Si(110) surface with each topmost Si atom bonded to one H atom, etch step (*Si)(*SiH)2Si• + CH3Cl(g) → (*Si)(*SiH)2SiCl + CH3(g) (the dangling bond taking Cl from CH3Cl), periodic slab with a lateral area of 1.25 nm²; transition-state theory on HSE06-D3(BJ)//r2SCAN+rVV10 with a ωB97M-V cluster correction (remark: r2SCAN+rVV10 missed its lab check on barriers; semilocal DFT tends to lower or remove radicals' barriers); log10 of the reaction rate per free site in s⁻¹ from the gas phase at 1 Torr and 25 °C -2.8; log10 of the reaction rate per free site in s⁻¹ from the gas phase at 1 Torr and 250 °C -0.2; log10 of the reaction rate per free site in s⁻¹ from the gas phase at 1 Torr and 600 °C 1.4; log10 k (k in s⁻¹, reaction from the adsorbed state, 25 °C) 3.5; log10 k (k in s⁻¹, reaction from the adsorbed state, 250 °C) 7.3
α-cristobalite SiO2(101) slab with 4.9 single Si–OH groups per square nanometer of surface, reaction O-SiI3* + H2O → O-SiI2(OH)* + HI (co-reactant's ligand exchange; following O-H* + SiI4 → O-SiI3* + HI; the grafted Si is bonded to one O of the surface), periodic cell with a 1.63 nm² cross section; transition-state theory on rev-vdW-DF2//r2SCAN+rVV10 (remark: r2SCAN+rVV10 missed its lab check on barriers); log10 of the reaction rate per free site (s⁻¹) from the gas phase at 1 Torr and 100 °C -1.0; log10 of the reaction rate per free site (s⁻¹) from the gas phase at 1 Torr and 200 °C -0.7; log10 of the reaction rate per free site (s⁻¹) from the gas phase at 1 Torr and 300 °C -0.4; log10 of the reaction rate per free site (s⁻¹) from the gas phase at 1 Torr and 400 °C -0.3; base-10 logarithm of the forward reaction rate constant (s⁻¹) from the adsorbed complex at 100 °C 1.1; base-10 logarithm of the forward reaction rate constant (s⁻¹) from the adsorbed complex at 200 °C 3.3
Ge(111) surface with each topmost Ge atom bonded to one H atom, etch step (*Ge)GeH(OH)2 + HCl(g) → *GeH + GeHCl(OH)2(g) (HCl breaking the last Ge-Ge back bond), periodic slab with a lateral area of 1.25 nm²; transition-state theory on RPBE//r2SCAN+rVV10 (remark: r2SCAN+rVV10 missed its lab check on barriers); log10 of the reaction rate per free site in s⁻¹ from the gas phase at 1 Torr and 25 °C -23.5; log10 of the reaction rate per free site in s⁻¹ from the gas phase at 1 Torr and 250 °C -12.4; log10 of the reaction rate per free site in s⁻¹ from the gas phase at 1 Torr and 600 °C -6.5